Simulation summary

formula	system	functional	remark	⁷¹Ga quadrupolar coupling constant C_Q [MHz]
amorphous In-Ga oxide (In:Ga = 1:5)	Ga atom (bonded to 4 O at 1.83 to 1.92 Å), defect-free, quenched sample 4	HSE06 on r2SCAN geometries	such values missed their lab check; a learned potential made the glass	27.9